At the r²SCAN-D4//ωB97X-D3(BJ) level, gaseous IrCp(CO)(PMe3) (name: carbonyl(cyclopentadienyl)(trimethylphosphine)iridium) (remark: not checked against measurements; the ion is at best metastable) shows an anion vertical detachment energy of 0.80 eV.

According to ωB97M-V//ωB97X-D3(BJ), gaseous OsO2 (name: osmium dioxide) (remark: not checked against measurements; not a one-electron transition, so may not be a spectrum's first strong band) has an anion vertical detachment energy of 3.09 eV.

At the CCSD(T)//ωB97X-D3(BJ) level, gaseous WF(OH) (name: fluoro(hydroxo)tungsten) (remark: not checked against measurements) shows an anion vertical detachment energy of 1.26 eV.

At the r²SCAN-D4//ωB97X-D3(BJ) level, gaseous MoCp(allyl)(CO) (name: (allyl)(carbonyl)(cyclopentadienyl)molybdenum) (remark: not checked against measurements) shows an anion vertical detachment energy of 1.64 eV.

At the PBE0-D3(BJ)//ωB97X-D3(BJ) level, gaseous CdO (name: cadmium monoxide) (remark: not checked against measurements) shows an anion vertical detachment energy of 1.85 eV.

At the CCSD(T)//ωB97X-D3(BJ) level, gaseous GeHMe2Cl (name: chlorodimethylgermane) (remark: not checked against measurements; the ion is at best metastable) shows an anion vertical detachment energy of 2.05 eV.

At the PBE0-D3(BJ)//ωB97X-D3(BJ) level, gaseous RhHCl2 (name: dichlorohydridorhodium) (remark: not checked against measurements) shows an anion vertical detachment energy of 3.52 eV.

At the PBE0-D3(BJ)//ωB97X-D3(BJ) level, gaseous BCl2(OiPr) (name: dichloro(isopropoxy)borane) (remark: not checked against measurements; the ion is at best metastable) shows an anion vertical detachment energy of 1.31 eV.

According to r²SCAN-D4//ωB97X-D3(BJ), gaseous c-C5HF7 (name: 1,3,3,4,4,5,5-heptafluorocyclopentene) (remark: not checked against measurements) has an anion vertical detachment energy of 1.85 eV.

According to ωB97M-V//ωB97X-D3(BJ), gaseous AlF3(OMe2) (name: (dimethyl ether)trifluoroaluminium) (remark: not checked against measurements; the ion is at best metastable) has an anion vertical detachment energy (the anion is in loosely held pieces) of 2.27 eV.

At the PBE0-D3(BJ)//ωB97X-D3(BJ) level, gaseous CoCp(CO)(N2) (name: carbonyl(cyclopentadienyl)(dinitrogen)cobalt) (remark: not checked against measurements; the double hybrid and the other functionals disagree; the ion is at best metastable) shows an anion vertical detachment energy of 1.14 eV.

According to r²SCAN-D4//ωB97X-D3(BJ), gaseous RuCl4 (name: ruthenium tetrachloride) (remark: not checked against measurements) has an anion vertical detachment energy of 4.32 eV.

At the B2GP-PLYP-D3(BJ)//ωB97X-D3(BJ) level, gaseous SnMe3F (name: fluorotrimethyltin) (remark: not checked against measurements; the ion is at best metastable) shows an anion vertical detachment energy of 1.48 eV.

According to r²SCAN-D4//ωB97X-D3(BJ), gaseous MoCl(NCMe) (name: (acetonitrile)chloromolybdenum) (remark: not checked against measurements) has an anion vertical detachment energy of 1.65 eV.

According to PBE0-D3(BJ)//ωB97X-D3(BJ), gaseous RhCl2(NH2) (name: amidodichlororhodium) (remark: not checked against measurements) has an anion vertical detachment energy of 3.20 eV.

According to B2GP-PLYP-D3(BJ)//ωB97X-D3(BJ), gaseous ZnEt2(OMe2) (name: (dimethyl ether)diethylzinc) (remark: not checked against measurements; more diffuse functions might bind the anion more; the ion is at best metastable) has an anion vertical detachment energy (the anion is in loosely held pieces) of 0.21 eV.

According to B2GP-PLYP-D3(BJ)//ωB97X-D3(BJ), gaseous W(PF3) (name: (trifluorophosphine)tungsten) (remark: not checked against measurements; a ground state's spin is unsure; spin-contaminated; lacks the spin-orbit correction) has an anion vertical detachment energy of 2.17 eV.

According to ωB97M-V//ωB97X-D3(BJ), gaseous NFCl2 (name: dichlorofluoroamine) (remark: not checked against measurements; spin-contaminated; not a one-electron transition, so may not be a spectrum's first strong band) has an anion vertical detachment energy (the anion is in loosely held pieces) of 3.66 eV.

At the ωB97M-V//ωB97X-D3(BJ) level, gaseous NF2Br (name: bromodifluoroamine) (remark: not checked against measurements; spin-contaminated; not a one-electron transition, so may not be a spectrum's first strong band) shows an anion vertical detachment energy (the anion is in loosely held pieces) of 3.31 eV.

According to B2GP-PLYP-D3(BJ)//ωB97X-D3(BJ), gaseous Pt(MeCp)Me (name: methyl(methylcyclopentadienyl)platinum) (remark: not checked against measurements; lacks the spin-orbit correction) has an anion vertical detachment energy (the anion is rearranged) of 2.42 eV.

At the r²SCAN-D4//ωB97X-D3(BJ) level, gaseous Rh(OH) (name: hydroxorhodium) (remark: not checked against measurements; a ground state's spin is unsure; not a one-electron transition, so may not be a spectrum's first strong band) shows an anion vertical detachment energy of 1.20 eV.

At the PBE0-D3(BJ)//ωB97X-D3(BJ) level, gaseous BiI (name: bismuth monoiodide) (remark: not checked against measurements; a ground state's spin is unsure; probably a little low, as the bonds to iodine come out too short) shows an anion vertical detachment energy of 1.71 eV.

At the ωB97M-V//ωB97X-D3(BJ) level, gaseous TiCl3(OSiH3) (name: trichloro(siloxo)titanium) (remark: not checked against measurements; unsure, as CCSD(T) disagrees) shows an anion vertical detachment energy of 3.33 eV.

At the B2GP-PLYP-D3(BJ)//ωB97X-D3(BJ) level, gaseous WF3 (name: tungsten trifluoride) (remark: not checked against measurements) shows an anion vertical detachment energy of 1.33 eV.